DFT results

crystal; symmetry; method; result
tetragonal InAl2Sb3; I-4m2, no. 119; LDA; "elastic constant C33 76.12 GPa; elastic constant C44 34.56 GPa"
wurtzite magnesium sulphide; P6_3mc, no. 186; PBE; "elastic constant C33 80.97 GPa; elastic constant C44 18.79 GPa; Poisson's ratio (Hill average) 0.343; longitudinal speed of sound in a polycrystal 6.348 km/s; transverse speed of sound in a polycrystal 3.103 km/s; elastic Debye temperature 364.7 K"
tetragonal BaSrNb2O6; P4/mmm, no. 123; PBE; "elastic constant C33 319.2 GPa; elastic constant C44 68.93 GPa"
tetragonal ScAlN2; P4/mmm, no. 123; r2SCAN; "elastic constant C33 409.2 GPa; elastic constant C44 218.4 GPa"